DFT results

rev-vdW-DF2 gives Au₄Cs in Fmmm, no. 69 a net magnetic moment of 0.00 μB/atom.